DFT results

MnRh₅In₄ (P4/mmm) was studied in optB88-vdW, where its DOS within ~0.2 eV of E_F equals 0.413 states/eV per atom, its spin polarization near the Fermi level equals 9.89 % and its maximum site-projected spin moment equals 3.805 Bohr magnetons. A sheet of Nb3WSe8 (Cm) (2 layers) was studied in r²SCAN, where its DOS within ~0.2 eV of E_F equals 0.501 states/eV per atom. Within LDA, SrCaAu₂Zn₂ (P3̄m1) is found to have a DOS within ~0.2 eV of E_F of 0.552 states/eV per atom. Within PBEsol, a (100)-oriented Nb₂Se surface (C2/m) (20.8 Å film) is found to have a DOS within ~0.2 eV of E_F of 0.575 states/eV per atom. Within WC, AgGa3Al (P63mc) (remark: doubtful) is found to have a DOS within ~0.2 eV of E_F of 0.337 states/eV per atom. A (001)-oriented surface of VO₂(R) (7.0 Å film) was studied in r²SCAN (remark: doubtful), where its DOS within ~0.2 eV of E_F equals 0.262 states/eV per atom, its spin polarization near the Fermi level equals 99.56 % and its maximum site-projected spin moment equals 1.071 Bohr magnetons. SrZnSi (P6₃/mmc) was studied in LDA, where its DOS within ~0.2 eV of E_F equals 0.240 states/eV per atom. a (100)-oriented Ba₂O surface (P4/nmm) (12.6 Å film) was studied in r2SCAN+SOC, where its DOS within ~0.2 eV of E_F equals 0.867 states/eV per atom. a (101̄0)-oriented RuCu₂Al₆ surface (P3̄m1) (10.5 Å film) was studied in PBEsol, where its DOS within ~0.2 eV of E_F equals 0.468 states/eV per atom. LaRuCo₂ (R3m) was studied in r2SCAN+rVV10, where its DOS within ~0.2 eV of E_F equals 0.867 states/eV per atom, its mean Fermi velocity ⟨v_F⟩ equals 2.552 10⁵ m/s, its spin polarization near the Fermi level equals -18.64 % and its maximum site-projected spin moment equals 1.690 Bohr magnetons. Within HISS, a (010)-oriented Ag₅Al surface (Cmmm) (18.1 Å film) (remark: doubtful) is found to have a DOS within ~0.2 eV of E_F of 0.256 states/eV per atom. a (001)-oriented TiNiSi-type LaPdSn surface (11.9 Å film) was studied in optB88-vdW, where its DOS within ~0.2 eV of E_F equals 0.606 states/eV per atom.